Computed values

Ag3Cu5O4 in #8, +3% biaxial strain in the (001) plane, other dimensions held by PBEsol (remark: doubtful) → total energy per atom referenced to zero strain 14.60 meV atom⁻¹